Q: What does DFT-PBE give for a (11-20)-oriented surface of SnGe2Se2Te (P3m1, trigonal) (6.2 Å thick film)?
A: The mean distance to the nearest neighbour is 2.609 Å, the distance between the film's outermost nuclei is 4.258 Å and the shortest distance between two atoms is 2.358 Å.

Q: What does WC give for a (0001)-oriented surface of titanium nitride Ti3N2 (R-3c, rhombohedral) (9.5 Å thick film)?
A: The density of states within about 0.2 eV of the Fermi level is 0.861 states/eV per atom.

Task: estimate the PET-MAD-S 1.6+D3(BJ) (machine-learned potential) result for a sheet of WMoS4 (Cm) (1 layer).
Answer: formation energy -0.95 eV/atom

Q: What does vdW-DF2 give for Ge2Si (I-4m2, tetragonal) (remark: doubtful: it includes the strain energy of another functional's geometry)?
A: The formation energy is 0.08 eV/atom.

Task: estimate the TPSS result for a 2D sheet of SnSb2Te4 (R-3m, rhombohedral) (2-layer slab).
Answer: ionization energy 4.72 eV

Q: What does PET-OMat-S (machine-learned potential) give for the (110) surface of NiCu (Pm-3m) (9.8 Å film)?
A: The surface energy is 1.87 J/m2.

Q: What does SCAN give for a (001)-oriented surface of rocksalt PbSe (9.3 Å thick film)?
A: The ionization energy is 4.73 eV.

Task: estimate the DFT-PBEsol result for a neutral Li interstitial defect in zincblende Si0.5Sn0.5 (32-site supercell).
Answer: largest shift of a host atom 0.046 Å